First-principles data

Q: What does r2SCAN+rVV10 give for Te$_{3}$V (space group P2$_{1}$/c)?
A: The hole effective mass at 6° from the c axis is 5.2 mₑ, the b-axis hole mass m$_{h}$,b is 7.2 mₑ and the effective mass of holes at 6° to the bc-plane normal is 15 mₑ.

Q: What does r2SCAN+rVV10 give for Al$_{2}$Se$_{4}$Zn (space group Pm)?
A: The b-axis hole mass m$_{h}$,b is 0.35 mₑ, the effective hole mass along a direction 4° from the a axis is 4.2 mₑ and the effective mass of holes at 4° to the ab-plane normal is 8.2 mₑ.

Task: estimate the r2SCAN+rVV10 result for Ag$_{3}$CuI$_{4}$ (space group I$\bar{4}$2m).
Answer: basal-plane hole effective mass 0.98 mₑ and m*$_{h}$,∥c 0.97 mₑ

Q: What does DFT (r2SCAN) give for HfP$_{2}$S$_{6}$ (space group P4$_{2}$/m)?
A: The basal-plane hole effective mass is 1.9 mₑ and the m*$_{h}$,∥c is 0.46 mₑ.

Q: What does DFT (r2SCAN) give for Bi$_{2}$O$_{3}$ (space group P6$_{3}$mc)?
A: The basal-plane hole effective mass is 4.2 mₑ and the m*$_{h}$,∥c is 1.1 mₑ.

Task: estimate the DFT (r2SCAN) result for HfNa$_{3}$O$_{8}$Sc$_{3}$ (space group R$\bar{3}$m).
Answer: basal-plane hole effective mass 3.0 mₑ and m*$_{h}$,∥c 4.3 mₑ

Q: What does DFT (r2SCAN) give for Fe$_{2}$O$_{3}$Se$_{2}$Sm$_{2}$ (space group I4/mmm)?
A: The basal-plane hole effective mass is 3.4 mₑ.

Q: What does r2SCAN+rVV10 give for Cl$_{2}$F$_{5}$Tc (space group P$\bar{1}$)?
A: The effective mass of holes at an angle of 11° to [1$\bar{1}$$\bar{1}$] is 3.4 mₑ, the effective mass of holes at an angle of 8° to [01$\bar{1}$] is 6.4 mₑ and the effective hole mass along a direction 8° from the a axis is 27 mₑ.

Q: What does r2SCAN+rVV10 give for BiCsNa (space group P$\bar{1}$)?
A: The effective mass of holes at an angle of 9° to [1$\bar{1}$0] is 0.63 mₑ, the effective mass of holes at 12° to the ab-plane normal is 2.5 mₑ and the effective mass of holes at an angle of 8° to [110] is 3.9 mₑ.

Q: What does r2SCAN+U give for AuF$_{6}$Ni (space group R$\bar{3}$)?
A: The basal-plane hole effective mass is 5.8 mₑ and the m*$_{h}$,∥c is 3.8 mₑ.

Task: estimate the DFT (r2SCAN) result for Hf$_{2}$O$_{9}$Sr$_{3}$Ti (space group P$\bar{3}$m1).
Answer: basal-plane hole effective mass 2.0 mₑ and m*$_{h}$,∥c 2.0 mₑ

Q: What does r2SCAN+U+rVV10 give for Cl$_{8}$CrNa$_{2}$Tl (space group P2/m)?
A: The effective hole mass along the ab-plane normal is 2.3 mₑ and the hole effective mass along a is 16 mₑ.

Q: What does r2SCAN+rVV10 give for C$_{2}$H$_{10}$N$_{2}$O$_{8}$P$_{2}$Zn$_{2}$ (space group C2/c)?
A: The effective mass of holes at 5° to the bc-plane normal is 1.4 mₑ, the hole effective mass at 5° from the c axis is 27 mₑ and the b-axis hole mass m$_{h}$,b is 29 mₑ.

Task: estimate the DFT (r2SCAN) result for GaO (space group P4$_{1}$2$_{1}$2).
Answer: basal-plane hole effective mass 7.3 mₑ and m*$_{h}$,∥c 9.1 mₑ

Task: estimate the DFT (r2SCAN) result for MoN$_{4}$Sc$_{3}$ (space group P2/c).
Answer: hole effective mass at 9° from the c axis 0.66 mₑ, effective mass of holes at 9° to the bc-plane normal 1.3 mₑ and b-axis hole mass m$_{h}$,b 1.8 mₑ

Task: estimate the DFT (r2SCAN) result for CuGa$_{5}$Se$_{8}$ (space group P$\bar{4}$2m).
Answer: basal-plane hole effective mass 0.93 mₑ and m*$_{h}$,∥c 16 mₑ

Task: estimate the r2SCAN+rVV10 result for Cs$_{2}$GeMgS$_{4}$ (space group Fddd).
Answer: hole effective mass along a 1.7 mₑ, b-axis hole mass m$_{h}$,b 1.7 mₑ and m*$_{h}$,∥c 16 mₑ

Q: What does DFT (r2SCAN) give for BaBiInO$_{6}$Sr (space group P4$_{2}$/nnm)?
A: The basal-plane hole effective mass is 1.6 mₑ and the m*$_{h}$,∥c is 3.9 mₑ.

Q: What does DFT (r2SCAN) give for CsVP2S7 (space group C2)?
A: The effective mass of holes at 26° to the bc-plane normal is 6.2 mₑ, the b-axis hole mass m$_{h}$,b is 7.9 mₑ and the hole effective mass at 26° from the c axis is 10 mₑ.

Q: What does r2SCAN+U+rVV10 give for Cl$_{3}$Ti (space group C2/m)?
A: The m$_{h}$* along [10$\bar{1}$] is 8.8 mₑ, the b-axis hole mass m$_{h}$,b is 8.8 mₑ and the effective mass of holes at an angle of 3° to [101] is 28 mₑ.

Task: estimate the r2SCAN+rVV10 result for CeHCl2 (space group P63/mmc).
Answer: basal-plane hole effective mass 30 mₑ

Task: estimate the r2SCAN+rVV10 result for C4H4O4 (space group Pc).
Answer: effective mass of holes at an angle of 19° to [101] 1.3 mₑ and b-axis hole mass m$_{h}$,b 1.8 mₑ

Q: What does DFT (r2SCAN) give for LaNaS$_{4}$Si (space group P2$_{1}$)?
A: The b-axis hole mass m$_{h}$,b is 0.52 mₑ, the effective mass of holes at an angle of 4° to [10$\bar{1}$] is 4.0 mₑ and the effective mass of holes at an angle of 8° to [101] is 22 mₑ.

Task: estimate the r2SCAN+U+rVV10 result for Cl$_{9}$InK$_{3}$V$_{2}$ (space group P$\bar{3}$m1).
Answer: basal-plane hole effective mass 6.0 mₑ and m*$_{h}$,∥c 3.4 mₑ

Q: What does r2SCAN+rVV10 give for Br$_{2}$Mg$_{3}$O$_{6}$Te$_{2}$ (space group C2/m)?
A: The m$_{h}$* along [101] is 2.4 mₑ, the b-axis hole mass m$_{h}$,b is 4.9 mₑ and the effective mass of holes at an angle of 11° to [10$\bar{1}$] is 6.0 mₑ.

Task: estimate the r2SCAN+rVV10 result for C$_{21}$H$_{24}$O$_{8}$S$_{2}$ (space group P1).
Answer: effective hole mass along a direction 3° from the a axis 3.8 mₑ and hole mass 8° off the (010) normal 34 mₑ

Task: estimate the r2SCAN+rVV10 result for Ce$_{2}$K$_{3}$S$_{6}$Tm (space group C2/m).
Answer: b-axis hole mass m$_{h}$,b 34 mₑ

Task: estimate the DFT (r2SCAN) result for CaSn(CO3)2 (space group R-3).
Answer: basal-plane hole effective mass 4.0 mₑ and m*$_{h}$,∥c 6.6 mₑ

Task: estimate the DFT (r2SCAN) result for AlCa$_{2}$Na$_{5}$O$_{16}$P$_{4}$ (space group Cc).
Answer: hole effective mass at 18° from the c axis 4.7 mₑ, effective mass of holes at 18° to the bc-plane normal 9.4 mₑ and b-axis hole mass m$_{h}$,b 19 mₑ

Q: What does r2SCAN+U+rVV10 give for Br$_{8}$Mn$_{3}$Tl$_{2}$ (space group C2/m)?
A: The effective mass of holes at an angle of 20° to [10$\bar{1}$] is 1.8 mₑ, the effective mass of holes at an angle of 25° to [101] is 3.3 mₑ and the b-axis hole mass m$_{h}$,b is 4.5 mₑ.

Q: What does r2SCAN+rVV10 give for Ga5I4Br (space group I4)?
A: The basal-plane hole effective mass is 0.27 mₑ and the m*$_{h}$,∥c is 0.26 mₑ.

Q: What does DFT (r2SCAN) give for O$_{6}$PdV$_{2}$ (space group C2/m)?
A: The effective mass of holes at 23° to the ab-plane normal is 3.1 mₑ, the b-axis hole mass m$_{h}$,b is 3.1 mₑ and the effective mass of holes at an angle of 5° to [10$\bar{1}$] is 24 mₑ.